{"formula": "thallium formate", "sg": "Pnna, orthorhombic", "xc": "DFT (r2SCAN)", "depth of the self-trapped hole's level [eV]": 1.88, "hole self-trapping energy [eV]": 0.57}
{"formula": "TiLaRbO₄", "sg": "Pnma, orthorhombic", "xc": "DFT (r2SCAN)", "density [g/cm³]": 4.98, "cohesive energy [eV/atom]": 6.16}
{"formula": "RhMg₂", "sg": "I4/mmm, tetragonal", "xc": "DFT (r2SCAN)", "energy of formation [eV per atom]": -0.4}
{"formula": "HgIn", "sg": "R-3m", "case": "(11-23) surface", "xc": "DFT-PBE", "surface energy [J/m²]": 0.3}